Calculated properties

r²SCAN+rVV10 predicts that the band of the bend of OH bonded to Si (mixed with the Si-O stretch of OH bonded to Si; motion of the slab's own bonds; 5 modes per cell) at the reacting site after the step Zr-O-H* + HfCl4 → Zr-O-HfCl3* + HCl (earlier: ZrCl4 binds at O-H and loses Cl as HCl, then H2O replaces the grafted group's Cl with OH, releasing HCl (three times)) on α-cristobalite SiO2(101) with 4.9 single silanols per nm² (1.6 nm² cell) (remark: not checked against measurements; the product may have lower forms) has an integrated IR absorption intensity per cell, polarised along the surface normal of 300 km/mol.